Within r2SCAN meta-GGA, LaIrAsO (P4/nmm) is found to have an energy of formation of -2.05 eV/atom.

Cu<sub>6</sub>InAl<sub>6</sub> (Immm) was studied in r2SCAN meta-GGA, where its reflectance (450 nm) equals 74 %, its reflectance (550 nm) equals 73 %, its reflectance (633 nm) equals 71 % and its reflectance (650 nm) equals 71 %.

Cs<sub>7</sub>Fe<sub>2</sub>O<sub>8</sub> (P2<sub>1</sub>/c) was studied in r2SCAN+U, where its elastic constant (C11) equals 34.2 GPa, its elastic constant (C12) equals 17.6 GPa, its elastic constant (C13) equals 20.7 GPa, its elastic constant (C22) equals 47.5 GPa, its elastic constant (C23) equals 18.3 GPa and its elastic constant (C33) equals 48.1 GPa.

Within r2SCAN meta-GGA, MoAl (P4/nmm) is found to have a mean Bader basin volume (Mo) of 18.9 Å³ and a mean Bader basin volume (Al) of 11.5 Å³.